Calculated properties

| Formula | Space group | Theory | Hill-averaged shear modulus GH [GPa] | Young's modulus E in the Hill approximation [GPa] | C11 [GPa] | C12 [GPa] | C44 [GPa] | Poisson's ratio νH in the Hill approximation |
|---|---|---|---|---|---|---|---|---|
| spinel Co₂TiO₄ | Fd-3m | PET-OMat-S (machine-learned potential) | 58.76 | 157.4 | 225.2 | 132.6 | 68.90 | 0.340 |